SevenNet-l3i5 (machine-learned potential) predicts that CsLiGeF₆ (space group #149) (under biaxial strain of +3% in the (0001) plane) has an average volume per atom of 18.2 Å³ per atom.